chromium hafnium nitride (CrHfN2) in R-3m, No. 166; DFT-r2SCAN; ρ × λ (worst axis) 12.7 ×10⁻¹⁶ Ω m²; transport spin polarisation -87 %
intermetallic Sr11Ca3 in Immm, No. 71; DFT-r2SCAN; ρ × λ (worst axis) 161 ×10⁻¹⁶ Ω m²
praseodymium ruthenium silicide (PrRu2Si2) in I4/mmm, No. 139; DFT-r2SCAN; ρ × λ (worst axis) 18.9 ×10⁻¹⁶ Ω m²
intermetallic HfMoAl in Amm2, No. 38; DFT-r2SCAN; ρ × λ (worst axis) 21.5 ×10⁻¹⁶ Ω m²
intermetallic LaYGa2Al2 in P-3m1, No. 164; DFT-r2SCAN; ρ × λ (worst axis) 22.4 ×10⁻¹⁶ Ω m²
scandium iron boride (Sc3FeB7) in Cmcm, No. 63; DFT-r2SCAN; ρ × λ (worst axis) 42.5 ×10⁻¹⁶ Ω m²; transport spin polarisation 15 %
hafnium gold boride (Hf2AuB2) in Cmmm, No. 65; DFT-r2SCAN; ρ × λ (worst axis) 13.4 ×10⁻¹⁶ Ω m²
tungsten cobalt silicide (WCoSi) in Pnma, No. 62; DFT-r2SCAN; ρ × λ (worst axis) 29.1 ×10⁻¹⁶ Ω m²
V5Rh6Zn in Immm; DFT-r2SCAN; ρ × λ (worst axis) 45.3 ×10⁻¹⁶ Ω m²
intermetallic Zr3Ni8Al in R3m, No. 160; DFT-r2SCAN; ρ × λ (worst axis) 17.5 ×10⁻¹⁶ Ω m²; transport spin polarisation 21 %
Sr2Ag2Ga in C2/m; DFT-r2SCAN; ρ × λ (worst axis) 41.5 ×10⁻¹⁶ Ω m²
Pt4Sb in Imma; DFT-r2SCAN; ρ × λ (worst axis) 24.7 ×10⁻¹⁶ Ω m²
intermetallic Sr4Au7Sn9 in P-4m2, No. 115; DFT-r2SCAN; ρ × λ (worst axis) 77.2 ×10⁻¹⁶ Ω m²
intermetallic Au8Ga in I4/mmm, No. 139; DFT-r2SCAN; ρ × λ (worst axis) 11.3 ×10⁻¹⁶ Ω m²
La2CoRhN in P4/mmm; DFT-r2SCAN; ρ × λ (worst axis) 45.5 ×10⁻¹⁶ Ω m²
intermetallic YFe2Al3 in Cmcm, No. 63; DFT-r2SCAN; ρ × λ (worst axis) 25.7 ×10⁻¹⁶ Ω m²; transport spin polarisation 41 %